At the HSE level, interstitial Cl in amorphous In-Zn oxide (In:Zn = 1:1) (remark: a learned potential made the glass; not checked against measurements; a lower hop is often missed; one hop doesn't show how mobile it is) shows a σ over sites of the minimum single-hop migration barrier, Cl at q = -1 of 0.69 eV.

At the r²SCAN level, O at an interstitial site in a-Ga₂O₃ (remark: a learned potential made the glass; not checked against measurements; it may sooner change its charge at most sites; a lower hop is often missed) shows a standard deviation over sites of the lowest single-hop barrier (charge 0, the O-O bond passes to another pair of O) of 0.24 eV.

According to HISS, F interstitial in amorphous Ga-Zn-O (Ga:Zn = 2:1) (remark: a learned potential made the glass; not checked against measurements; a lower hop is often missed; one hop doesn't show how mobile it is) has a σ over sites of the minimum single-hop migration barrier, F at q = -1 of 0.42 eV.

At the DD-PBE0 level, H at an interstitial site in amorphous In-Ga-Sn oxide (In:Ga:Sn = 1:1:1 at. ratio) (remark: a learned potential made the glass; not checked against measurements; in r2SCAN it would probably ionise first at some sites) shows a standard deviation over sites of the lowest single-hop migration barrier for H moving between metal atoms, charge state -1 of 0.27 eV.

According to HISS, F on O's site in amorphous Ga-Zn oxide (Ga:Zn = 1:5) (remark: a learned potential made the glass; not checked against measurements; a lower hop is often missed; one hop doesn't show how mobile it is) has a σ over sites of the minimum single-hop migration barrier, F at q = +1 of 0.46 eV.

At the HSE06 (relaxed in HSE06) level, the V_O+H complex in a-InTaO with In:Ta = 5:1 (remark: a learned potential made the glass; not checked against measurements; in r2SCAN it would probably ionise first at some sites) shows a standard deviation over sites of the lowest single-hop migration barrier for H moving between metal atoms, charge state +1 of 0.54 eV and a site-to-site standard deviation of the minimum single-hop barrier from metal-bound H to a hydroxyl, q = +1 of 0.24 eV.

At the DD-PBE0 level, O_i in a-InGaZnO₄ (quench rate 3 K/ps) (remark: a learned potential made the glass; not checked against measurements; it may sooner change its charge at most sites; a lower hop is often missed) shows a standard deviation over sites of the lowest single-hop barrier (charge 0, the O-O bond passes to another pair of O) of 0.27 eV.

At the r²SCAN level, interstitial Cl in amorphous In-Ga-Zn oxide (In:Ga:Zn = 2:2:1) (remark: a learned potential made the glass; not checked against measurements; a lower hop is often missed; one hop doesn't show how mobile it is) shows a σ over sites of the minimum single-hop migration barrier, Cl at q = -1 of 0.60 eV.

At the HISS level, interstitial O in amorphous In-Ga-Zn oxide (In:Ga:Zn = 2:1:1) (remark: a learned potential made the glass; not checked against measurements; it may sooner change its charge at most sites; a lower hop is often missed) shows a standard deviation over sites of the lowest single-hop barrier (charge -2, the spare oxide ion moves on) of 0.36 eV and a standard deviation over sites of the lowest single-hop barrier (charge 0, the O-O bond passes to another pair of O) of 0.28 eV.

At the DD-PBE0 level, H interstitial in amorphous In-Ge-O (In:Ge = 5:1) (remark: a learned potential made the glass; not checked against measurements; in r2SCAN it would probably ionise first at some sites) shows a standard deviation over sites of the lowest single-hop migration barrier for H moving between metal atoms, charge state -1 of 0.31 eV.

At the DD-PBE0 level, fluorine incorporated in place of oxygen in an amorphous In-Zn-O network (In-to-Zn ratio of 1 to 2) (remark: a learned potential made the glass; not checked against measurements; a lower hop is often missed; one hop doesn't show how mobile it is) shows a σ over sites of the minimum single-hop migration barrier, F at q = +1 of 0.70 eV.

According to r²SCAN, chlorine incorporated in place of oxygen in an amorphous Ga-Zn-O network (Ga-to-Zn ratio of 1 to 1) (remark: a learned potential made the glass; not checked against measurements; a lower hop is often missed; one hop doesn't show how mobile it is) has a σ over sites of the minimum single-hop migration barrier, Cl at q = +1 of 0.54 eV.

At the HSE level, F on O's site in amorphous In-Ga oxide (In:Ga = 1:2) (remark: a learned potential made the glass; not checked against measurements; a lower hop is often missed; one hop doesn't show how mobile it is; the sites that gave a value needn't be typical) shows a σ over sites of the minimum single-hop migration barrier, F at q = +1 of 0.73 eV.

At the HSE level, the V_O+H complex in a-InSbO with In:Sb = 5:1 (remark: a learned potential made the glass; not checked against measurements; in r2SCAN it would probably ionise first at some sites) shows a site-to-site standard deviation of the minimum single-hop barrier from metal-bound H to a hydroxyl, q = +1 of 0.57 eV and a standard deviation over sites of the lowest single-hop migration barrier for H moving between metal atoms, charge state +1 of 0.64 eV.

At the r²SCAN level, F on O's site in amorphous In-Ga-Zn oxide (In:Ga:Zn = 4:2:3) (remark: a learned potential made the glass; not checked against measurements; a lower hop is often missed; one hop doesn't show how mobile it is) shows a σ over sites of the minimum single-hop migration barrier, F at q = +1 of 0.37 eV.

At the HSE06 (relaxed in HSE06) level, V_O in a-In-W-Zn-O (In:W:Zn = 3:1:2) (remark: a learned potential made the glass; not checked against measurements) shows a SD over sites of the lowest one-hop vacancy diffusion barrier, charge state +2 of 0.31 eV.

At the HSE06 (relaxed in HSE06) level, H at an interstitial site in amorphous In-Al-Zn oxide (In:Al:Zn = 3:1:2 at. ratio) (remark: a learned potential made the glass; not checked against measurements; in r2SCAN it would probably ionise first at some sites) shows a standard deviation over sites of the lowest single-hop migration barrier for H moving between metal atoms, charge state -1 of 0.39 eV.

At the DD-PBE0 level, the F_O defect in a-In-Ga-Zn-O with a cation ratio of In:Ga:Zn = 2:1:2 (remark: a learned potential made the glass; not checked against measurements; a lower hop is often missed; one hop doesn't show how mobile it is) shows a σ over sites of the minimum single-hop migration barrier, F at q = +1 of 0.63 eV.

According to r²SCAN, H interstitial in amorphous In-Mg-O (In:Mg = 5:1) (remark: a learned potential made the glass; not checked against measurements; in r2SCAN it would probably ionise first at some sites) has a standard deviation over sites of the lowest single-hop migration barrier for H moving between metal atoms, charge state -1 of 0.47 eV.

According to HSE, H interstitial in amorphous In-Sn-O (In:Sn = 9:1) (remark: a learned potential made the glass; not checked against measurements) has a site-to-site spread (SD) of the lowest single-hop O–O proton transfer barrier, q = +1 of 0.23 eV.

According to DD-PBE0, oxygen vacancy in amorphous Sn–Zn–O (Sn:Zn = 2:1) (remark: a learned potential made the glass; not checked against measurements; only 4 of 12 sites gave a value; in r2SCAN it would probably ionise first at most sites; a larger cell would probably lower r2SCAN's barrier at most sites) has a SD over sites of the lowest one-hop vacancy diffusion barrier, charge state 0 of 0.60 eV.

According to HISS, O at an interstitial site in amorphous In-Ga-Zn oxide (In:Ga:Zn = 2:1:3 at. ratio) (remark: a learned potential made the glass; not checked against measurements; it may sooner change its charge at most sites; a lower hop is often missed) has a standard deviation over sites of the lowest single-hop barrier (charge 0, the O-O bond passes to another pair of O) of 0.20 eV.